| Crystal | Space group | Case | Method | Maximum atomic displacement in the host lattice [Å] |
|---|---|---|---|---|
| Sc$_4$Pd$_2$AgIn | R-3m, No. 166 | neutral hydrogen interstitial, supercell of 32 atoms | r2SCAN meta-GGA | 0.249 |
| Zn$_5$CdMgO$_7$ | R3m, No. 160 | neutral interstitial copper, 42-atom cell | r2SCAN meta-GGA | 0.467 |
| KInW2O8 | P-3m1 | neutral K interstitial, 36-atom cell | r2SCAN meta-GGA | 0.149 |
| Ta$_2$ZrC$_3$ | C2/c, No. 15 | neutral interstitial hydrogen, 36-atom cell | r2SCAN meta-GGA | 0.178 |
| AlGa$_7$N$_6$P$_2$ | P3m1, No. 156 | neutral interstitial aluminum, 48-atom cell | r2SCAN meta-GGA | 1.449 |
| V6WO12 | R-3 | neutral O interstitial, 38-atom cell | r2SCAN meta-GGA | 0.420 |
| GaIn$_7$P$_4$As$_4$ | Pmm2, No. 25 | neutral interstitial oxygen, 32-atom cell | r2SCAN meta-GGA | 0.536 |
| In$_2$CuAu$_8$ | Immm, No. 71 | neutral interstitial copper, 33-atom cell | r2SCAN meta-GGA | 0.196 |